Q: What does DFT-r2SCAN give for ZnRh3Sm2 [R-3m, rhombohedral]?
A: The bulk modulus is 134 GPa.